fcc Cu Σ13 (510)[001] symmetric tilt grain boundary containing Mn, one solute atom per 0.98 nm²
functional: r²SCAN
remark: not checked against measurements
FS segregation energy with the solute staying at the site exposed by cleavage, substitutional site in bulk Cu as zero (negative = bound): -0.19 eV